Computed values

Crystal	System	Method	Remark	Activation barrier from the adsorbed reactant [eV]
reaction Ru(dmbd)(CO)3* → Ru(CO)3* + dmbd* on Ru(10-15) precovered with 11.8 H per nm²	1.69 nm² cell, dmbd: 2,3-dimethylbutadiene	rev-vdW-DF2	this method missed its lab check on clean surfaces' barriers; an adsorbed state may be short-lived; it may split as it lands; DFT didn't follow the whole path	0.71
CH3CH2I* dissociation to CH2CH2I* and H* on the Rh(111) surface with 1.9 preadsorbed EtCp ligands per nm²	surface cell area 1.57 nm²	optB88-vdW//rev-vdW-DF2	the same calculation in rev-vdW-DF2 missed its lab check on clean surfaces' barriers; the barrier may be too high, as the path starts above the reactants' lowest state; only an estimate, as no saddle converged; a reactant or product has no intact minimum; further bonds break past the saddle	1.10